Computed values

Q: What does r2SCAN give for Ag₂BiF₈Pb (P1̄)?
A: The worst-axis ρ0λ is 153 ×10⁻¹⁶ Ω m² and the transport spin polarization Pt is -100 %.

Q: What does r2SCAN give for FeMnP₂Sr (I4̄m2)?
A: The worst-axis ρ0λ is 61.3 ×10⁻¹⁶ Ω m² and the transport spin polarization Pt is 93 %.

Task: estimate the r2SCAN result for IrNbRhW (I4̄m2).
Answer: worst-axis ρ0λ 9.06 ×10⁻¹⁶ Ω m²

Q: What does r2SCAN give for Pt3Bi2S2 (C2/m)?
A: The worst-axis ρ0λ is 48.1 ×10⁻¹⁶ Ω m².

Task: estimate the r2SCAN result for Sr3Al2 (Cmmm).
Answer: worst-axis ρ0λ 38.5 ×10⁻¹⁶ Ω m² and transport spin polarization Pt -13 %

Task: estimate the r2SCAN result for BaYZn₄ (P6/mmm).
Answer: worst-axis ρ0λ 68.7 ×10⁻¹⁶ Ω m²

Task: estimate the r²SCAN+rVV10 result for GaLa₃Te₂ (Fddd).
Answer: worst-axis ρ0λ 148 ×10⁻¹⁶ Ω m²

Task: estimate the r2SCAN result for BBa₂Pd₆Sn (R3̄m).
Answer: worst-axis ρ0λ 26.4 ×10⁻¹⁶ Ω m²

Q: What does r2SCAN give for Y10Ga3As3 (P-62m)?
A: The worst-axis ρ0λ is 65.2 ×10⁻¹⁶ Ω m² and the transport spin polarization Pt is 42 %.

Task: estimate the r2SCAN result for Al₃Ga₂PtSc₃ (P6̄2m).
Answer: worst-axis ρ0λ 49.2 ×10⁻¹⁶ Ω m²

Q: What does r2SCAN give for Ga₆La₂Ni₃ (P6̄2m)?
A: The worst-axis ρ0λ is 28.1 ×10⁻¹⁶ Ω m².

Q: What does r2SCAN give for Au₆CaMg₂ (Immm)?
A: The worst-axis ρ0λ is 18.7 ×10⁻¹⁶ Ω m².

Task: estimate the r2SCAN result for Al₃Pt₁₂Sb (P4/mmm).
Answer: worst-axis ρ0λ 71.0 ×10⁻¹⁶ Ω m²

Q: What does r2SCAN give for Fe₅Hf₃P₄ (Pm)?
A: The worst-axis ρ0λ is 134 ×10⁻¹⁶ Ω m².

Task: estimate the r2SCAN result for C₃Ge₃Ta₂V₄ (C2/c).
Answer: worst-axis ρ0λ 21.6 ×10⁻¹⁶ Ω m²

Q: What does r2SCAN give for Fe₈Hf₃Ta (R3m)?
A: The worst-axis ρ0λ is 16.2 ×10⁻¹⁶ Ω m² and the transport spin polarization Pt is 9 %.

Q: What does r2SCAN give for Pd2InGe (P21/m)?
A: The worst-axis ρ0λ is 16.9 ×10⁻¹⁶ Ω m².

Task: estimate the r2SCAN result for Ag₂PSe₄ (Cmcm).
Answer: worst-axis ρ0λ 79.6 ×10⁻¹⁶ Ω m²

Q: What does r2SCAN give for AlPt₃Zn₂Zr₃ (Amm2)?
A: The worst-axis ρ0λ is 38.4 ×10⁻¹⁶ Ω m².

Task: estimate the r²SCAN+rVV10 result for Ag₂Se₂Sn (C2/c).
Answer: worst-axis ρ0λ 944 ×10⁻¹⁶ Ω m²

Task: estimate the r2SCAN result for Ag₃Au₂Ba (P6/mmm).
Answer: worst-axis ρ0λ 21.2 ×10⁻¹⁶ Ω m²

Q: What does r2SCAN give for CaScZn2 (P4/mmm)?
A: The worst-axis ρ0λ is 29.0 ×10⁻¹⁶ Ω m².

Q: What does r2SCAN give for AuSe₄Y₅ (I4/m)?
A: The worst-axis ρ0λ is 78.4 ×10⁻¹⁶ Ω m².

Q: What does r2SCAN give for InPdPtY (P6̄m2)?
A: The worst-axis ρ0λ is 20.6 ×10⁻¹⁶ Ω m².

Q: What does r2SCAN give for Cu₈MgZn₂ (Immm)?
A: The worst-axis ρ0λ is 10.2 ×10⁻¹⁶ Ω m².

Q: What does r2SCAN give for Ba₂In₃Pt₂ (C2/m)?
A: The worst-axis ρ0λ is 34.0 ×10⁻¹⁶ Ω m².

Q: What does r2SCAN give for BLa₂Pd₆Sn (R3̄m)?
A: The worst-axis ρ0λ is 30.5 ×10⁻¹⁶ Ω m².

Task: estimate the r2SCAN result for BaCa₄Rh (C2/c).
Answer: worst-axis ρ0λ 49.7 ×10⁻¹⁶ Ω m² and transport spin polarization Pt -19 %

Q: What does r²SCAN+rVV10 give for VSe2 (R-3m)?
A: The worst-axis ρ0λ is 900 ×10⁻¹⁶ Ω m² and the transport spin polarization Pt is -64 %.

Task: estimate the r2SCAN result for Cu₉In₂Y (R3̄m).
Answer: worst-axis ρ0λ 15.0 ×10⁻¹⁶ Ω m²

Task: estimate the r2SCAN result for BaPbZn (P6₃/mmc).
Answer: worst-axis ρ0λ 300 ×10⁻¹⁶ Ω m²

Q: What does r2SCAN give for C₂Cr₃Ga₂Nb (P3m1)?
A: The worst-axis ρ0λ is 227 ×10⁻¹⁶ Ω m² and the transport spin polarization Pt is -8 %.